DFT results

* Y3Ir (Pnma), (100) surface plane, film 10.7 angstroms in thickness: r2SCAN meta-GGA surface energy per unit area 1.3 J m-2
* BaMo2F8 (Immm): r²SCAN+D3(BJ) (remark: not the ground state) formation energy per atom -3.0 eV/atom